Calculated properties

| formula | symmetry | functional | remark | net magnetization [μB/atom] |
|---|---|---|---|---|
| ZnSiO3 | Cm | r2SCAN meta-GGA | - | 0.00 |
| OsNa2F7 | P-1 | r2SCAN+rVV10 | the magnetic order is undecided | 0.10 |
| TaMoMnFe3 | P63mc | r2SCAN meta-GGA | - | 0.00 |
| VInO4 | Pca2_1 | r2SCANh | - | 0.00 |
| MgSiO3 | P2_1 | r2SCAN meta-GGA | - | 0.00 |
| TiZrPb2O6 | I4mm | r2SCAN meta-GGA | - | 0.00 |
| W2SrO6 | P4/mmm | r2SCAN meta-GGA | - | 0.00 |
| BaGa4C5 | P-42m | r2SCAN+rVV10 | - | 0.00 |
| SnTl3Nb | R-3m | r2SCAN meta-GGA | - | 0.00 |
| ZrSc4N2 | P6_3/mmc | r2SCAN meta-GGA | the magnetic order is undecided | 0.12 |
| SnCr2Ge | Pmma | r2SCAN meta-GGA | - | 0.00 |
| AgCoSe2O6 | P2_1/c | HSE06 hybrid DFT | - | 0.40 |